Computed values

At the DFT (r2SCAN) level, Ti₂TaB (space group Cmcm) shows an average Bader charge of Ti of 1.12 e, an average Bader charge of Ta of -0.29 e and an average Bader charge of B of -1.96 e.
At the DFT (r2SCAN) level, Y₂IrAl₄Ge₂ (space group I4/mmm) shows an Y 4d projected DOS at the Fermi level (states/eV per Y atom) of 0.46, an Ir 5d projected DOS at the Fermi level (states/eV per Ir atom) of 0.12, an Al 3p projected DOS at the Fermi level (states/eV per Al atom) of 0.089, a Ge 4s projected DOS at the Fermi level (states/eV per Ge atom) of 0.005 and a Ge 4p projected DOS at the Fermi level (states/eV per Ge atom) of 0.14.
At the r2SCAN+U level, TlMnF₄·H₂O (space group C2/c) shows a mean Tl Bader volume of 28.3 Å3, a mean Mn Bader volume of 7.7 Å3, a mean O Bader volume of 17.2 Å3, a mean H Bader volume of 1.7 Å3 and a mean F Bader volume of 14.3 Å3.
At the DFT (r2SCAN) level, MgZr₃ (space group I4/mmm) shows a reflectance at 450 nm of 55 %, a reflectance at 550 nm of 59 %, a reflectance at 633 nm of 58 % and a reflectance at 650 nm of 59 %.
At the r2SCAN+rVV10 level, Pb₂HgO₂Cl₂ (space group C2/m) shows a hole effective mass mh* at 15° from [001] of 0.91 m0, a hole mass along the b-axis of 1.0 m0 and an effective mass of holes at 15° to the bc-plane normal of 1.3 m0.
According to r2SCAN+rVV10, C₂₀H₈Br₂O₂ (space group P2₁/c) has a C 2p orbital occupancy per atom of 2.7, a C 2p-band center vs. VBM (occupied states) of -5.27 eV, a H 1s orbital occupancy per atom of 0.7, a H 1s-band center vs. VBM (occupied states) of -6.32 eV, an O 2p orbital occupancy per atom of 4.6 and an O 2p-band center vs. VBM (occupied states) of -4.02 eV.
According to r2SCAN+rVV10 shifted to the HSE06 gap, CaAgTaS4 (space group Cmcm) has a direct optical absorption onset E_onset at 1 μm⁻¹ of 2.94 eV, a computed absorption onset relative to the band gap of 0.18 eV, a direct optical absorption onset E_onset at 10 μm⁻¹ of 3.46 eV, a coefficient of direct absorption for 589 nm light of 0.00 per μm and a theoretical maximum power conversion efficiency of a 0.5 μm thick solar cell from direct absorption of 4.9 %.
According to r2SCAN+SOC, LiGa2SbO6 (space group C2/c) has a bandgap (r2SCAN, SOC included) of 2.71 eV.
According to r2SCAN+rVV10, LaRhSb (space group I4₁md) has an average Bader charge of La of 1.58 e, an average Bader charge of Rh of -1.00 e and an average Bader charge of Sb of -0.59 e.
According to DFT (r2SCAN), La₃Rh₂In₃ (space group C2/m) has an average volume per atom of 26 Å³ per atom.
According to DFT (r2SCAN), Mg4PtAu (space group P4/mmm) has an imaginary dielectric function ε2 (interband only) at 0.5 eV of 22, an imaginary dielectric function ε2 (interband only) at 0.75 eV of 16, an imaginary dielectric function ε2 (interband only) at 1 eV of 19, an imaginary dielectric function ε2 (interband only) at 1.25 eV of 48, an imaginary dielectric function ε2 (interband only) at 1.5 eV of 28 and an imaginary dielectric function ε2 (interband only) at 2 eV of 13.
According to r2SCAN+rVV10 shifted to the HSE06 gap, K3AlAs2 (space group P-1) has a n(0) of 2.44, an ε_inf of 5.96, a n at 589 nm of 2.79, a birefringence Δn at long wavelengths of 0.216, an optical birefringence at 589 nm of 0.409 and a direct optical absorption onset E_onset at 1 μm⁻¹ of 1.44 eV.
According to r2SCAN+rVV10, C₆O₁₀N₁₀F₂ (space group P2₁/c) has a minimum O–N interatomic distance of 1.21 Å, a N–N nearest-neighbor distance of 1.26 Å, a minimum C–N interatomic distance of 1.30 Å and a minimum C–F interatomic distance of 1.32 Å.
At the r2SCAN+U level, Ba2NdCu2NbO8 (space group P4/mmm) shows a total mag. moment w/o 4f contribution of 0.00 μB per formula unit.
According to DFT (r2SCAN), CoCuP (space group P4/nmm) has a L* (CIELAB colour) of 74, a CIE a* of 6, a CIELAB b* of 8 and a C* (CIELAB color) of 10.
At the DFT (r2SCAN) level, Ta₂Fe₃Al (space group P6₃/mmc) shows a real part of the dielectric constant at a wavelength of 633 nm of -2.4 and an ε″(633 nm) of 26.
At the DFT (r2SCAN) level, SrTh(PO₄)₂ (space group C2) shows an average volume per atom of 14 Å³ per atom.
According to DFT (r2SCAN), PrIr₂Ge₂ (space group P4/nmm) has a minimum Ir–Ge interatomic distance of 2.45 Å and a minimum Pr–Ir interatomic distance of 3.25 Å.
At the DFT (r2SCAN) level, NiIn₄ (space group Im3̄m) shows a single-crystal elastic constant C11 of 122 GPa, a single-crystal elastic constant C12 of 39.7 GPa and a single-crystal elastic constant C44 of 20.6 GPa.
According to DFT (r2SCAN), Ta₄Nb₃Mo (space group P4/mmm) has a Ta 5d projected DOS at the Fermi level (states/eV per Ta atom) of 0.96, a Nb 4d projected DOS at the Fermi level (states/eV per Nb atom) of 1.14 and a Mo 4d projected DOS at the Fermi level (states/eV per Mo atom) of 0.98.
According to DFT (r2SCAN), Sc₈RhZn₂ (space group C2/m) has an average Bader charge of Sc of 1.16 e, an average Bader charge of Rh of -3.79 e and an average Bader charge of Zn of -2.75 e.
At the DFT (r2SCAN) level, Ru₂GaSn (space group Fm3̄m) shows an absorption cross section per particle volume (C_abs/V) for a small sphere immersed in water, 400 to 700 nm of 14 μm²/μm³ and an absorption cross section per particle volume (C_abs/V) for a small sphere immersed in water, 700 to 1350 nm of 12 μm²/μm³.
According to DFT (r2SCAN), Ti₄ZnBi (space group Cmmm) has a density of states at the Fermi level of 0.50 per eV per atom.
At the hybrid DFT (HSE06) level, GaNb(PO₄)₂(SO₄) (space group Cc) shows a computed Eg^dir of 4.38 eV and a computed electronic band gap Eg with SOC included of 4.37 eV.
At the DFT (r2SCAN) level, CaPdPt2O6 (space group Cmmm) shows a density-of-states mass of conduction electrons of 3.5 m0, an effective conduction band density of states (300 K) of 1.6e+20 cm^-3, an energy separation to the next conduction band of 0.34 eV, a hole effective mass of 1.6 m0, a hole DOS mass mdh of 4.5 m0 and a 300 K effective density of valence-band states NV of 2.4e+20 cm^-3.
At the DFT (r2SCAN) level, Ca₆AuGa₅ (space group Cmmm) shows a real part of the dielectric constant at a wavelength of 633 nm of -11 and an ε″(633 nm) of 11.
According to DFT (r2SCAN), Sc₄CBi₂ (space group I4/mmm) has an imaginary dielectric function ε2 (interband only) at 3 eV of 13 and an imaginary dielectric function ε2 (interband only) at 5 eV of 10.
According to r2SCAN+rVV10, RbCrSnS₄ (space group Pm) has an effective mass of electrons of 0.69 m0.
According to DFT (r2SCAN), Cu₃FeS₄ (space group P4̄3m) (remark: metallic, and in good metals electrons carry most of the heat) has a ratio of bulk modulus to shear modulus of 1.89, a compressional wave velocity of 4.26 km/s, a transverse wave speed cT of 2.37 km/s, a mean acoustic wave velocity of 2.64 km/s, a θ_Debye of 295 K and a κ_min of 0.71 W/m-K.
According to r2SCAN+U, MnRhIrO6 (space group P-31c) has a single-crystal elastic constant C11 of 208 GPa, a single-crystal elastic constant C12 of 66.1 GPa, a single-crystal elastic constant C13 of 62.3 GPa, a single-crystal elastic constant C33 of 145 GPa, a single-crystal elastic constant C44 of 49.5 GPa and a single-crystal elastic constant C15 of -37.7 GPa.
At the DFT (r2SCAN) level, LaIrP (space group P213) shows a La 5d orbital occupancy per atom of 2.1, a normalized first moment of the occupied La 5d projected density of states about EF of -2.79 eV, a La 4f orbital occupancy per atom of 0.2, a normalized first moment of the occupied La 4f projected density of states about EF of -2.10 eV, an Ir 5d orbital occupancy per atom of 8.1 and a normalized first moment of the occupied Ir 5d projected density of states about EF of -3.13 eV.
According to DFT (r2SCAN), RbKLi₂S₂ (space group P4mm) has a hull distance of 5 meV/atom, a cohesive energy Ec of 3.18 eV per atom and a mass density of 2.47 g/cm3.